Computed values

compound & symmetry & theory & atomic volume [A^3/atom] \\
\hline
TaRh2Zn & Pmmm & r2SCAN+SOC & 14.6 \\